First-principles data

Calculations on the reaction HfCp2Me2 → C12H15Hf* + H* (by C-H scission; HfCp2Me2 = bis(cyclopentadienyl)dimethylhafnium) at a full inhibitor layer of acetic acid (bound by AcOH → C2H3O2* + ½ H2; 7.6 per nm²), less one molecule per cell, on Ru (0001), bare (supercell area 1.57 nm², p<sub>gas</sub> = 10 Pa) with transition-state theory on rev-vdW-DF2//r2SCAN+rVV10 (remark: not checked against measurements; a higher saddle may lie on the way; from a constrained structure, not a true saddle; the inhibitors move aside, over an unknown barrier; with estimated vibrations) yield a log10 of the forward rate constant from the adsorbed state (s⁻¹) at 250 °C of -16.4. With transition-state theory on optB88-vdW//r2SCAN+rVV10, we obtain for the reaction [C4H9S]* + SiH3(NiPr2) → NiPr2* + [C4H9S]SiH3 (SiH3(NiPr2) = (diisopropylamino)silane) at a full inhibitor layer of butanethiol (bound by BuSH → C4H9S* + ½ H2; 6.1 per nm²), less one molecule per cell, on W (110), bare (supercell area 1.48 nm², p<sub>gas</sub> = 10 Pa) (remark: not checked against measurements; from a constrained structure, not a true saddle; the reference layer relaxed to a lower form; with estimated vibrations) a log10 of the forward rate constant from the adsorbed state (s⁻¹) at 250 °C of -19.6. With transition-state theory on optB88-vdW//r2SCAN+rVV10, we obtain for the reaction Cl* + Hf(MeCp)2Me(OMe) → OMe* + Hf(MeCp)2MeCl (Hf(MeCp)2Me(OMe) = methoxo(methyl)bis(methylcyclopentadienyl)hafnium) on chlorinated monoclinic HfO2(-111), with 2.3 terminal Cl and 6.9 bridging Cl per nm² (1.31 nm² cell, gas at 10 Pa) (remark: r2SCAN+rVV10 missed its lab check on sticking probabilities; includes the strain of a crowded layer; with estimated vibrations) a log10 of the forward rate constant from the adsorbed state (s⁻¹) at 250 °C of -6.5. With transition-state theory on HSE06-D3(BJ)//r2SCAN+rVV10, we obtain for the reaction [C6H5O]* + HfCl4 → Cl* + [C6H5O]HfCl3 at a full inhibitor layer of phenol (bound by phenol + OH* → C6H5O* + H2O; 4.1 per nm²), less one molecule per cell, on amorphous SiO<sub>2</sub> surface with an OH density of 4.1 nm⁻² (supercell area 1.45 nm², p<sub>gas</sub> = 10 Pa) (remark: not checked against measurements; an unconfirmed saddle; one patch of a glass that a learned potential made; the slab has a lower form; with estimated vibrations) a log10 of the forward rate constant from the adsorbed state (s⁻¹) at 250 °C of -1.8. Calculations on the reaction [C5H4N]* + Ru(tmm)(CO)3 → [C5H4N]Ru(tmm)(CO)2* + CO (Ru(tmm)(CO)3 = tricarbonyl(trimethylenemethane)ruthenium) at a full inhibitor layer of pyridine (bound by pyridine → C5H4N* + ½ H2; 4.7 per nm²) on Cu (111), bare (supercell area 1.48 nm², p<sub>gas</sub> = 10 Pa) with transition-state theory on rev-vdW-DF2//r2SCAN+rVV10 (remark: not checked against measurements; from a constrained structure, not a true saddle; with estimated vibrations) yield a log10 of the forward rate constant from the adsorbed state (s⁻¹) at 250 °C of -18.3 and a log10 of the reactive uptake coefficient at 250 °C of -32.8. With transition-state theory on ωB97M-V//r2SCAN+rVV10, we obtain for the reaction Si(NCO)4 → SiC4N4O4* (in which the surface's Si-N bond parts) on a-Si<sub>3</sub>N<sub>4</sub> with an areal density of 4.3 per nm² for NH<sub>2</sub> and 4.3 per nm² for NH (supercell area 1.16 nm², p<sub>gas</sub> = 10 Pa) (remark: r2SCAN+rVV10 missed its lab check on sticking probabilities; its edge-sharing tetrahedra may be unusually reactive; one patch of a glass that a learned potential made; the adsorbed and transition states count from slightly different forms of the surface; the reference surface relaxed to a lower form; the slab has a lower form; the surface rearranged as it relaxed; with estimated vibrations) a log10 of the forward rate constant from the adsorbed state (s⁻¹) at 250 °C of 2.8. Calculations on the reaction HfCl4 → HfCl3* + Cl* at a full inhibitor layer of butanal (bound by butanal → C4H7O* + ½ H2; 5.6 per nm²), less one molecule per cell, on bare (100) face of TiN (supercell area 1.78 nm², p<sub>gas</sub> = 10 Pa) with transition-state theory on rev-vdW-DF2//r2SCAN+rVV10 (remark: not checked against measurements; from a constrained structure, not a true saddle; other bonds change too; the top may be a constrained point on the way into the layer; with estimated vibrations) yield a log10 of the forward rate constant from the adsorbed state (s⁻¹) at 250 °C of 5.9. Calculations on the reaction O-H* + MoO2Cl2 → O-MoO2Cl* + HCl at a full inhibitor layer of butylphosphonic acid (bound by BuPO3H2 + OH* → PC4H10O3* + H2O; 1.4 per nm²), less one molecule per cell, on a-WO<sub>3</sub> with 4.1 OH/nm² (W native oxide model) (supercell area 1.46 nm², p<sub>gas</sub> = 10 Pa) with transition-state theory on ωB97M-V//r2SCAN+rVV10 (remark: not checked against measurements; a lower path may exist; from a constrained structure, not a true saddle; one patch of a glass that a learned potential made; the constraint may raise the top; with estimated vibrations) yield a log10 of the forward rate constant from the adsorbed state (s⁻¹) at 400 °C of 7.7. With transition-state theory on HSE06-D3(BJ)//r2SCAN+rVV10, we obtain for the reaction O-H* + MoCl5 → O-MoCl4* + HCl at a full inhibitor layer of octylphosphonic acid (bound by OctPO3H2 → OctPO3H2*; 4.5 per nm²) on amorphous Al<sub>2</sub>O<sub>3</sub> surface with an OH density of 7.2 nm⁻² (supercell area 1.11 nm², p<sub>gas</sub> = 10 Pa) (remark: not checked against measurements; from a constrained structure, not a true saddle; one patch of a glass that a learned potential made; the reference layer relaxed to a lower form; the slab has a lower form; with estimated vibrations) a log10 of the forward rate constant from the adsorbed state (s⁻¹) at 400 °C of -28.8. Calculations on the reaction Si-H* + MoCl5 → Si-Cl* + MoHCl4 on Si0.5Ge0.5(100)-(2×1), with one H on each dimer atom (1.22 nm² cell, gas at 10 Pa) with transition-state theory on HSE06-D3(BJ)//r2SCAN+rVV10 (remark: r2SCAN+rVV10 missed its lab check on sticking probabilities; one random arrangement of the alloy; the saddle may be that of another motion; with estimated vibrations) yield a log10 of the forward rate constant from the adsorbed state (s⁻¹) at 250 °C of 6.3. With transition-state theory on rev-vdW-DF2//r2SCAN+rVV10, we obtain for the reaction InCp → C5H4In* + H* (by C-H scission; InCp = (cyclopentadienyl)indium) at a full inhibitor layer of aniline (bound by aniline → C6H6N* + ½ H2; 2.6 per nm²) on Mo (110), bare (supercell area 1.54 nm², p<sub>gas</sub> = 10 Pa) (remark: not checked against measurements; an unconfirmed saddle; the inhibitors move aside, over an unknown barrier; with estimated vibrations) a log10 of the forward rate constant from the adsorbed state (s⁻¹) at 250 °C of -6.4.